Simulation summary

crystal, symmetry, case, method, remark, result, lab value
Cd4S3Te, Cm, -, LDA, -, volume 26.1 Å³/atom, -
In3Al2B3P8, P222, -, LDA, doubtful: it includes the strain energy of another functional's geometry, ΔE_f -0.12 eV atom⁻¹, -
Pd3Tl2Se2, R-3m, "neutral V_Tl (8-fold site), simulation box of 28 atoms", r2SCAN+SOC, -, electronic density of states near the Fermi level (within about 0.4 eV) 0.507 states/eV per atom, -
Ga3Al2P5, C2, "Si_P (site 3 of 3), 1 of 15 replaced", PBEsol, -, calculated largest spacing between adjacent energy levels near the Fermi level 1.257 eV; calculated E_LUMO − E_HOMO 0.000 eV, -
HfNb2Ge, -, "(001)-cut slab, thickness t ≈ 8 Å (ordered-cell indices)", PBEsol, -, cell length a 3.575 Å; cell length b 19.62 Å; nearest-neighbor distance averaged over all atoms 2.696 Å; vertical height h between the lowest and highest atoms 6.249 Å, -
GeS, -, freestanding sheet, HSE06, doubtful, ionization energy 7.06 eV, -
CrF5, Pbcm, "Mn_Cr, 1 of 4 replaced", HSE06, -, calculated E_LUMO − E_HOMO 1.782 eV; total magnetization of the cell 5 μ_B; largest on-site spin moment 2.145 μ_B, -
Ti2AlC MAX phase, -, -, r2SCAN, -, cell length a 3.057 Å; c-axis lattice parameter 13.72 Å, "a = 3.04, c = 13.6 Å (MAX phase)"